Calculated properties

With ωB97X-D3(BJ), we obtain for the gas-phase reaction Mo(N(CH3)2)4 + cyclo[NHSiH2NHSiH2] → Mo(cyclo[NSiH2NHSiH2])(N(CH3)2)3 + HN(CH3)2 (second reactant: a molecular model of a silazane ring of two Si; surface modeled: silicon nitride) a r(Mo–N) for the bond formed in the first product of 1.96 Å, a Mayer bond index for the Mo-N bond formed in the first product of 0.84, a partial atomic charge (Hirshfeld) on Mo in product 1 of 0.67 e, a r_H–N (new bond in product 2) of 1.01 Å and a Mayer's bond order for the new hydrogen-nitrogen bond in the second-listed product of 0.98.